{"compound": "Mo2GeSi3", "space_group": "Amm2", "method": "GGA-PBE", "density of states N(E) averaged over approximately E_F ± 0.2 eV [states/eV per atom]": 0.093}
{"compound": "Fe4S2TeSe", "space_group": "P-6m2", "method": "r2SCAN meta-GGA", "remark": "doubtful: it includes the strain energy of another functional's geometry", "formation enthalpy [eV atom⁻¹]": 0.14}
{"compound": "Zn2SeTe", "space_group": "P-6m2", "method": "MACE-MPA-0 (machine-learned potential)", "lowest q = 0 optical phonon frequency ν_opt (minus sign if imaginary) [cm^-1]": 27.10}
{"compound": "rock-salt ScN", "space_group": "Fm-3m", "method": "GGA-PBE", "density of states N(E) averaged over approximately E_F ± 0.2 eV [states/eV per atom]": 0.022, "isotropic shear modulus μ (Hill approximation) [GPa]": 156.1, "modulus of elasticity (Hill average) [GPa]": 371.6, "single-crystal elastic constant C11 [GPa]": 389.9, "single-crystal elastic constant C12 [GPa]": 105.1, "single-crystal elastic constant C44 [GPa]": 165.9}